NaRa4Sb3O12 [No. 229] was studied in r2SCAN+SOC, where its valence split off energy equals 0.020 eV, its valence spin splitting equals 0.00 meV, its valence spin splitting coefficient α equals 0.00 eV Å, its conduction spin splitting equals 0.00 meV and its conduction spin splitting coefficient α equals 0.00 eV Å.
Within DFT-r2SCAN, KNaPaF6 [P-3] is found to have a net magnetic moment of 0.00 μB/atom.
BaAl3Ge [No. 107] was studied in DFT-r2SCAN, where its quadrupole coupling size (Ge) equals 8.91 MHz and its highest NQR line (Ge) equals 1.49 MHz.
Within DFT-r2SCAN, Li8N2Po [No. 109] is found to have a calculated band gap of 2.47 eV.
Within DFT-HSE06, C14H12O3 [No. 2] is found to have a calculated least direct gap of 3.93 eV and a calculated band gap with spin-orbit coupling of 3.90 eV.
Within DFT-r2SCAN, K3Er(SO4)3 [No. 7] is found to have a nearest neighbours (S–O) of 1.46 Å, a nearest neighbours (Er–O) of 2.20 Å and a nearest neighbours (K–O) of 2.60 Å.
LaMg3Zn [No. 11] was studied in DFT-r2SCAN, where its width of hyperbolic range equals 0.00 eV and its mean interband ε2 from 800 to 2500 nm equals 55.
PrCrB4 [Pbam] was studied in DFT-r2SCAN, where its shear modulus equals 181 GPa, its Young's modulus equals 410 GPa, its Poisson ratio equals 0.14, its density equals 6.09 g/cm³, its hydrostatic bulk modulus equals 187 GPa and its universal anisotropy index equals 0.11.